Calculated properties

r2SCAN run on amorphous InGaZnO4 cooled from the melt at 3 K/ps, O atom (neighbours Ga at 1.84 Å (which has 3 O), Zn at 1.93 Å (4 O), In at 2.10 Å (6 O); 3.04 Å from the defect) at an O vacancy (charge +1; the missing O was bonded to 2 Ga and 1 Zn; nearest metals Ga at 1.6 Å, Zn at 1.7 Å, Ga at 2.1 Å, Zn at 3.6 Å and Zn at 3.6 Å) (remark: a learned potential made the glass; this form is never the stable one in HSE06) finished: net s spin on the atom (in its PAW sphere) = 0.005 electrons, net p spin on the atom (in its PAW sphere) = 0.056 electrons